DFT results

Task: estimate the r2SCAN + SOC + Boltzmann transport with a constant mean free path result for InTaSe2 (P-6m2) (r2SCAN-optimized geometry) (remark: the same calculation in r2SCAN missed its lab check; the lattice has imaginary phonons at 295 K in one or more functionals).
Answer: Hall carrier density at 295 K from the absolute value of the average Hall coefficient 1.25 ×10²² cm⁻³ and Hall mobility per nanometre of carrier mean free path (T = 295 K) 2.21 cm²/Vs

Task: estimate the HSE06 + Boltzmann transport with a constant mean free path result for LaPd2Si2 (I4/mmm) (r2SCAN structure) (remark: the same calculation in r2SCAN missed its lab check).
Answer: Hall carrier density at 295 K from the absolute value of the average Hall coefficient 10.4 ×10²² cm⁻³ and Hall mobility per nanometre of carrier mean free path (T = 295 K) 0.490 cm²/Vs

Task: estimate the r2SCAN + Boltzmann transport with a constant mean free path result for PdBi2 (I4/mmm) (r2SCAN structure) (remark: this method missed its lab check; without dispersion, so weakly bound layers or chains may lie too far apart; the lattice has imaginary phonons at 295 K in one or more functionals).
Answer: Hall carrier density at 295 K from the absolute value of the average Hall coefficient 2.53 ×10²² cm⁻³ and Hall mobility per nanometre of carrier mean free path (T = 295 K) 1.97 cm²/Vs

Q: What does LAK + Boltzmann transport with a constant mean free path give for ZrPtGa (P-62m) (r2SCAN-optimized geometry) (remark: the same calculation in r2SCAN missed its lab check; so anisotropic that a polycrystal's value can lie far from the mean; numerically unsure, as it hardly conducts in one direction)?
A: The Hall carrier density at 295 K from the absolute value of the average Hall coefficient is 0.881 ×10²² cm⁻³.

Task: estimate the r2SCAN + Boltzmann transport with a constant mean free path result for C40 vanadium disilicide (r2SCAN-optimized geometry) (remark: this method missed its lab check; the bands' parts of the mean Hall coefficient nearly cancel, so unequal scattering could change even its sign).
Answer: Hall carrier density at 295 K from the absolute value of the average Hall coefficient 13.3 ×10²² cm⁻³ and Hall mobility per nanometre of carrier mean free path (T = 295 K) 0.267 cm²/Vs

Q: What does HSE06 + Boltzmann transport with a constant mean free path give for YAu2Si2 (I4/mmm) (r2SCAN-optimized geometry) (remark: the same calculation in r2SCAN missed its lab check)?
A: The Hall carrier density at 295 K from the absolute value of the average Hall coefficient is 1.66 ×10²² cm⁻³ and the Hall mobility per nanometre of carrier mean free path (T = 295 K) is 2.09 cm²/Vs.

Q: What does HSE06 + Boltzmann transport with a constant mean free path give for AgCd (Pm-3m) (r2SCAN structure) (remark: the same calculation in r2SCAN missed its lab check; the lattice has imaginary phonons at 295 K in one or more functionals; the mean Hall coefficient's sign depends on the scattering that is assumed)?
A: The Hall carrier density at 295 K from the absolute value of the average Hall coefficient is 11.2 ×10²² cm⁻³ and the Hall mobility per nanometre of carrier mean free path (T = 295 K) is 0.609 cm²/Vs.

Q: What does PBEsol + Boltzmann transport with a constant mean free path give for Ni5Al3 (Cmmm) (relaxed using the r2SCAN functional, c the shortest axis and b the longest) (remark: the same calculation in r2SCAN missed its lab check)?
A: The Hall carrier density at 295 K from the absolute value of the average Hall coefficient is 2.22 ×10²² cm⁻³ and the Hall mobility per nanometre of carrier mean free path (T = 295 K) is 2.27 cm²/Vs.

Task: estimate the HSE06 + Boltzmann transport with a constant mean free path result for L10 CuAu (P4/mmm) (r2SCAN structure) (remark: the same calculation in r2SCAN missed its lab check; the lattice has imaginary phonons at 295 K in one or more functionals).
Answer: Hall carrier density at 295 K from the absolute value of the average Hall coefficient 10.6 ×10²² cm⁻³ and Hall mobility per nanometre of carrier mean free path (T = 295 K) 0.724 cm²/Vs

Task: estimate the r2SCAN + SOC + Boltzmann transport with a constant mean free path result for D019 ZrNi3 (P6_3/mmc) (r2SCAN-optimized geometry) (remark: the same calculation in r2SCAN missed its lab check; so anisotropic that a polycrystal's value can lie far from the mean).
Answer: Hall carrier density at 295 K from the absolute value of the average Hall coefficient 4.15 ×10²² cm⁻³ and Hall mobility per nanometre of carrier mean free path (T = 295 K) 0.473 cm²/Vs

Q: What does r2SCAN + SOC + Boltzmann transport with a constant mean free path give for Li2AgSn2 (I4_1/amd) (r2SCAN-optimized geometry) (remark: the same calculation in r2SCAN missed its lab check)?
A: The Hall carrier density at 295 K from the absolute value of the average Hall coefficient is 0.949 ×10²² cm⁻³ and the Hall mobility per nanometre of carrier mean free path (T = 295 K) is 2.85 cm²/Vs.

Q: What does LAK + Boltzmann transport with a constant mean free path give for SrNi2Ge (P6_3/mmc) (r2SCAN-optimized geometry) (remark: the same calculation in r2SCAN missed its lab check; so anisotropic that a polycrystal's value can lie far from the mean)?
A: The Hall carrier density at 295 K from the absolute value of the average Hall coefficient is 13.7 ×10²² cm⁻³ and the Hall mobility per nanometre of carrier mean free path (T = 295 K) is 0.420 cm²/Vs.